Computed values

Co3Ir (space group P4/mmm) was studied in PBEsol (remark: doubtful), where its net magnetization equals 1.1 μB per atom.

Lu3Fe11C4 (space group P6/mmm) was studied in PBE, where its net magnetization equals 0.8 μB per atom.

In experiments on unstrained HgTe (phase not stated), the band gap is 0.0 eV (zero-gap material). Within HSE03, HgTe (space group Fm-3m) (on the lattice of PbTe) is found to have a calculated E_gap of 0.0 eV.

CsCl-type RuGa was studied in PET-MAD-S 1.6 (machine-learned potential), where its aggregate compressional wave velocity V_P equals 5.244 km s⁻¹, its polycrystalline transverse sound velocity equals 2.703 km s⁻¹ and its Debye temperature from elastic constants equals 378.7 K.

Within PW91, HfMoN2 (space group P-6m2) is found to have a density of states within about 0.2 eV of the Fermi energy of 0.610 states/eV per atom and a ⟨v_F⟩ of 2.893 10⁵ m/s.

Experiment gives unstrained BaTiO3 (cubic, Pm-3m) a density of 6.02 g/cm³. cubic BaTiO3 (space group Pm-3m) (-1.5% biaxial strain in the (110) plane) was studied in PBE, where its density equals 6.103 g/cm³, its average distance from each atom to its closest neighbor equals 2.152 Å, its minimum first-shell distance around O equals 1.978 Å, its maximum distance from O to its first-shell neighbors equals 2.002 Å and its ε_zz (z normal to the (110) plane) equals 0.873 %.

Within PBEsol, MgCdZn4O6 (space group Cm) is found to have a harmonic mean of the directional hole effective masses of 0.426 m₀.

Within PBE+D3, BiSb3Te6 (space group R-3m) (remark: doubtful: it includes the strain energy of another functional's geometry) is found to have an energy difference ΔE with respect to the Pm ordered configuration of 0.111 meV/atom.

Within PBE, calcite-type AlBO3 (space group R-3c) is found to have a calculated E_gap of 5.9 eV.

Within vdW-DF-cx, AlB3N2P2 (space group P-6m2) is found to have an electron band mass of 0.33 m₀.

Within SCAN, PbAl2Te4 (space group I422) is found to have a calculated lowest direct bandgap of 1.168 eV.

Si2CSn (space group Pmm2) (at 2.5 GPa) was studied in PBEsol, where its a-axis length equals 3.189 Å, its unit cell dimension b equals 3.902 Å, its lattice constant c equals 5.413 Å, its density equals 4.607 g/cm³, its average distance from each atom to its closest neighbor equals 2.083 Å and its minimum first-shell distance around Sn equals 2.218 Å.